r2SCAN+rVV10 gives a single iron atom on the (111) face of copper (unreacted with the surface) (remark: this method missed its lab check) an atomic binding energy to the surface, referenced to the atom in vacuum (positive if bound) of 3.02 eV. GGA-PBEsol predicts that a single Fe adatom on bare Ge(100), with buckled dimers (p(2×2)) (including any reaction with the surface) (remark: the same calculation in r2SCAN+rVV10 missed its lab check; may include a change of the surface itself; an atom lies within the surface; it reacts with the surface, and a lower structure may well be missing) has an atomic binding energy to the surface, referenced to the atom in vacuum (positive if bound) of 5.27 eV.